At the HSE06 on r2SCAN geometries level, a Ga atom (bonded to 4 O; 3.01 Å from the defect) at an O vacancy (charge 0; the missing O was bonded to 1 In and 2 Ga; nearest metals Ga at 1.7 Å, In at 2.0 Å, Ga at 2.1 Å, Ga at 3.0 Å and Zn at 3.3 Å) in amorphous InGaZnO4 (cooled at 270 K/ps) (remark: such values missed their lab check; a learned potential made the glass; the sign means little, as η is near 1) shows a C_Q (e²qQ/h) of ⁷¹Ga of 21.0 MHz.